## Sr3Pt2O6 [C2/c]
r2SCAN results
average on-site force constant of Sr: 113 N/m
average on-site force constant of Pt: 533 N/m
average on-site force constant of O: 186 N/m

## RbZn(HSeO3)2Cl [P2/c], electrons
r²SCAN+SOC results
thermopower at 900 K for a doping level of 1e+18 cm⁻³: -712 uV/K
thermopower at 900 K for a doping level of 1e+19 cm⁻³: -514 uV/K
thermopower at 900 K for a doping level of 1e+20 cm⁻³: -320 uV/K
thermopower at 900 K for a doping level of 1e+21 cm⁻³: -153 uV/K

## Sr5BiNi2O10 [I4/mmm]
r2SCAN results
modulus of the Ni atomic spin moment with SO coupling: 0.66 μB
total spin moment (SOC included): 1.00 μB per formula unit

## LiCa2C3H [P4/mbm], holes
r²SCAN+SOC results
maximum power factor divided by relaxation time at 300 K: 4.0 ×10¹⁰ W/(m K² s)
maximum power factor divided by relaxation time at 600 K: 18 ×10¹⁰ W/(m K² s)
maximum power factor divided by relaxation time at 900 K: 36 ×10¹⁰ W/(m K² s)